First-principles data

Formula & Case & Theory & Remark & d$_{min}$(Zn_ads-Mo_surf) [Å] & d$_{min}$(C_ads-Mo_surf) [Å] & Maximum adsorption-induced Zn–C bond length change [Å] & Maximum adsorption-induced C–H bond length change [Å] & Largest change in C-C bond length on adsorption [Å] \\
\hline
ZnEt2 adsorbed on bare Mo(110) & coverage 0.89 per nm², intact & r²SCAN+rVV10 & at best metastable, as a reacted form is lower in r2SCAN+rVV10 & 2.58 & 2.37 & 0.279 & 0.030 & -0.011 \\